{"compound": "PbGa2GeS6", "space_group": "P1", "method": "r²SCAN", "optical permittivity ε_opt": 6.10}
{"compound": "scheelite lutetium orthovanadate", "method": "r²SCAN", "optical permittivity ε_opt": 4.84, "minimum optical vibrational frequency [1/cm]": 114, "top of the phonon spectrum at Γ with the LO–TO correction applied [1/cm]": 915, "wavenumber span over which the real part of the dielectric function ε_1 is negative, within 770 to 1250 cm⁻¹ [1/cm]": 101}
{"compound": "Al4As2O9", "space_group": "#55", "method": "r²SCAN", "optical permittivity ε_opt": 3.36, "lowest optical phonon frequency at Γ [1/cm]": 134, "top of the phonon spectrum at Γ with the LO–TO correction applied [1/cm]": 1028, "mean infrared-active phonon frequency [1/cm]": 362}
{"compound": "ordered Na0.5Li0.5F", "space_group": "#156", "method": "r²SCAN", "optical permittivity ε_opt": 1.81}
{"compound": "In2LiTe3I", "space_group": "#8", "method": "r²SCAN", "optical permittivity ε_opt": 6.36}
{"compound": "CaRb2Cl4", "space_group": "#139", "method": "r²SCAN", "optical permittivity ε_opt": 2.40}
{"compound": "Ta3O7F", "space_group": "#38", "method": "r²SCAN", "optical permittivity ε_opt": 4.47}
{"compound": "3R-MoSe2", "space_group": "R3m", "method": "r²SCAN", "optical permittivity ε_opt": 13.00, "measured": "MoSe2 (2H, P63/mmc): electronic permittivity = 17.1 (in the basal plane, infrared reflectivity)"}
{"compound": "calcium stannate (CaSnO3)", "space_group": "#63", "method": "r²SCAN", "optical permittivity ε_opt": 3.92, "lowest optical phonon frequency at Γ [1/cm]": 90, "top of the phonon spectrum at Γ with the LO–TO correction applied [1/cm]": 725, "mean infrared-active phonon frequency [1/cm]": 288}
{"compound": "lutetium oxyiodide (LuOI)", "space_group": "#12", "method": "r²SCAN", "optical permittivity ε_opt": 4.08}
{"compound": "Ca2LuSbO6", "space_group": "P21/c", "method": "r²SCAN", "optical permittivity ε_opt": 3.76, "lowest optical phonon frequency at Γ [1/cm]": 93, "top of the phonon spectrum at Γ with the LO–TO correction applied [1/cm]": 732}
{"compound": "KBaTiTaO6", "space_group": "R3m", "method": "r²SCAN", "optical permittivity ε_opt": 5.13, "lowest optical phonon frequency at Γ [1/cm]": 141, "top of the phonon spectrum at Γ with the LO–TO correction applied [1/cm]": 848, "mean infrared-active phonon frequency [1/cm]": 164}